Simulation summary

Crystal & Symmetry & Case & Functional & Remark & Adsorption energy of H less that of N by r2SCAN [eV] \\
\hline
HfSi & #141 & slab: large & DFT-r2SCAN & +0.71 eV on another face & 0.96 \\